Calculated properties

Task: estimate the r2SCAN+U result for Ca2SnVO6 (space group P2_1/c).
Answer: net magnetic moment 0.10 μB per atom

Task: estimate the DFT (r2SCAN) result for MgHf (space group Pmmn).
Answer: states at the Fermi level 0.50 per eV per atom

Q: What does r2SCAN+U give for Ca2NiIrO6 (space group P21/c)?
A: The elastic constant (C44) is 88.1 GPa, the elastic constant (C55) is 68.5 GPa, the elastic constant (C66) is 67.7 GPa, the elastic constant (C15) is 3.9 GPa, the elastic constant (C25) is -2.0 GPa and the elastic constant (C35) is 5.5 GPa.

Q: What does DFT (r2SCAN) give for Mg3Pt12Sb (space group P4/mmm)?
A: The shear modulus is 74.6 GPa, the Young's modulus is 200 GPa, the Poisson ratio is 0.34, the density is 17 g/cm³, the hydrostatic bulk modulus is 208 GPa and the universal anisotropy index is 0.34.

Task: estimate the DFT (r2SCAN) result for NbW2Si6 (space group C222).
Answer: interband ε2 (0.5 eV) 20, interband ε2 (0.75 eV) 14, interband ε2 (1 eV) 8.9, interband ε2 (1.25 eV) 5.0, interband ε2 (1.5 eV) 11 and interband ε2 (2 eV) 22

Q: What does r2SCAN+rVV10 give for C9H6Cl2N2S (space group P2_1/c)?
A: The formation energy is -0.02 eV per atom.

Q: What does DFT (r2SCAN) give for TiTaFeRu (space group P4mm) (remark: metallic, and in good metals electrons carry most of the heat)?
A: The bulk over shear modulus is 2.17, the longitudinal sound speed is 5.54 km/s, the transverse sound speed is 2.96 km/s, the mean sound speed is 3.31 km/s, the Debye temperature is 404 K and the minimum lattice thermal conductivity is 1.1 W/(m K).

Task: estimate the DFT (r2SCAN) result for Sc2RuCuGa4 (space group Amm2).
Answer: absorption of a small sphere in water (400 to 700 nm) 14 μm²/μm³ and absorption of a small sphere in water (700 to 1350 nm) 5.5 μm²/μm³

Task: estimate the r2SCAN+rVV10 result for Al2Si2O5(OH)4 (space group Cc).
Answer: elastic constant (C44) 6.8 GPa, elastic constant (C55) 6.0 GPa, elastic constant (C66) 67.9 GPa, elastic constant (C15) 4.9 GPa, elastic constant (C25) 4.1 GPa and elastic constant (C35) 7.5 GPa

Q: What does DFT (r2SCAN) give for Y3MgAl (space group Cmcm)?
A: The shear modulus is 36.4 GPa, the Young's modulus is 88.6 GPa, the Poisson ratio is 0.22, the density is 3.92 g/cm³, the hydrostatic bulk modulus is 52.0 GPa and the universal anisotropy index is 1.5.

Q: What does r2SCAN+U give for Fe5Cr(PO4)6 (space group R3)?
A: The electrons per atom (filled shells, O 2p) is 5.1 and the band centre from the valence band top (filled shells, O 2p) is -3.55 eV.

Q: What does DFT (r2SCAN) give for CaHg(CO3)2 (space group R-3)?
A: The electron density of states mass is 1.3 m_e, the effective density of conduction states at 300 K is 3.5e+19 per cm³, the distance to the next conduction band is 2.79 eV, the hole mass is 2.2 m_e, the hole density of states mass is 5.3 m_e and the effective density of valence states at 300 K is 3e+20 per cm³.

Task: estimate the r2SCAN+rVV10 result for Rb2SrPb2S4 (space group C2/m).
Answer: energy above hull 40 meV/atom, cohesive energy 3.72 eV/atom, density 4.75 g/cm³ and formation energy with spin-orbit coupling -1.228 eV/atom

Q: What does DFT (r2SCAN) give for CaGeF4 (space group Amm2)?
A: The formation energy is -3.11 eV per atom.

Q: What does DFT (r2SCAN) give for Ba2As6O11 (space group P1)?
A: The energy above hull is 0.0 meV/atom, the cohesive energy is 4.56 eV/atom and the density is 4.65 g/cm³.

Q: What does DFT (r2SCAN) give for HgVTeO6 (space group C2/c)?
A: The elastic constant (C46) is 8.9 GPa.